DFT results

compound & space group & method & remark & result \\
\hline
B4P2AsSb & R3m & PBE & - & volume 13.9 Å³/atom \\
ordered Ga1.5Al0.5O3 & Cm & LDA & doubtful & hole mass (harmonic mean over directions) 3.193 m_e \\